crystal & system & functional & remark & result \\
\hline
near-interface In_Al in an a-Al$_2$O$_3$/a-InGa$_3$Zn$_2$O$_8$ stack & at a depth of 0.0 Å in amorphous InGa$_3$Zn$_2$O$_8$ from interface 2, 4-fold coordinated by O & TASK & one site in one model; a metastable level in HSE06; the glass itself may hold the carrier; the same calculation in HSE06 missed its lab check & transition level above valence band of amorphous InGa3Zn2O8 (+1/0) 0.16 eV \\
near-interface N_O in an a-HfO$_2$/a-InGa$_3$Zn$_2$O$_8$ stack & at a depth of 5.5 Å in amorphous HfO$_2$ from interface 1, 4-fold coordinated by Hf & r2SCAN & one site in one model; a metastable level in HSE06; includes a wider rearrangement of the stack; the same calculation in HSE06 missed its lab check & transition level above valence band of amorphous InGa3Zn2O8 (+3/+2) 1.26 eV; transition level above valence band of amorphous InGa3Zn2O8 (+1/0) 1.46 eV \\